Computed values

Task: estimate the HSE result for IrAgCu3 (space group Cm) (+3.6% equibiaxial strain in (001)).
Answer: volume 14 Å³/atom